Q: What does r²SCAN+rVV10 give for the etch step (*Ge)GeH2F + HF(g) → *GeH + GeH2F2(g) (HF breaking the last Ge-Ge back bond) on slab of Ge(111) whose top-layer atoms are each capped with one H (simulation box with 1.25 nm² in-plane area) (remark: this method missed its lab check on barriers)?
A: The intrinsic activation barrier (referenced to the adsorbed reactants) is 1.73 eV, the ΔE‡ measured from the separated reactants is 1.29 eV and the Ea,rev (from adsorbed products) is 1.47 eV.